First-principles data

DD-PBE0 on HSE06 geometries gives Ga on Zn's site next to a vacancy of In in InGaZnO4 [P2/m] (Ga and Zn ordered in rows, charge -1, spin 1/2, on the In site with 6 O at a mean 2.19 Å, about Cs symmetry, nucleus: Ga with 5 O at 1.87 to 2.17 Å, 3.7 Å from the atom with the most spin, mean of 2 alike) a ⁶⁹Ga quadrupolar coupling constant C_Q of 9.76 MHz and a spin density integrated over the atom's Voronoi cell of -0.001 electrons.